## gas-phase addition of CH3OH to CrO2Cl2 to form Cr(OHCH2O)(OH)Cl2
ωB97X-D3(BJ) results
distance in the product between the formerly bonded H and C atoms: 4.14 Å
H–C Mayer bond order in the product (broken bond): 0.00
new H–O bond length in the product: 0.97 Å
H–O Mayer bond order in the product (new bond): 0.92
new C–O bond length in the product: 1.40 Å
C–O Mayer bond order in the product (new bond): 0.94

## product complex of the gas-phase protolysis InCp + CH3SH → In(CH3S) + CpH, singlet spin state
ωB97X-D3(BJ) results
separation of the hydrogen and carbon atoms between which the reaction forms a bond: 1.11 Å
H-C MBO (bond formed on reaction): 0.91

## pre-reaction complex of the gas-phase protolysis Sn(CH3)3F + HF → Sn(CH3)2F2 + CH4, singlet spin state
ωB97X-D3(BJ) results
separation of the hydrogen and carbon atoms between which the reaction forms a bond: 3.37 Å
H-C MBO (bond formed on reaction): 0.00

## transition state for conversion of In(CH3)(OH)2 and H2O into In(OH)3 and CH4 by homogeneous vapor-phase protonolysis, singlet PES
ωB97X-D3(BJ) results
H-C distance (forming bond): 1.41 Å
Mayer bond index for the forming H-C bond: 0.47